Computed values

Task: estimate the r²SCAN+rVV10 result for CsEu2Cl5 [I4/mcm, #140].
Answer: spacing between the uppermost valence band and the next one of like spin 0.00 eV

Task: estimate the r²SCAN+rVV10 result for C4H5N2O3P [P21/c, #14].
Answer: me* at 23° from c 2.5 mₑ, conduction-band effective mass 23° off the bc-plane normal 3.5 mₑ and me* along b 6.7 mₑ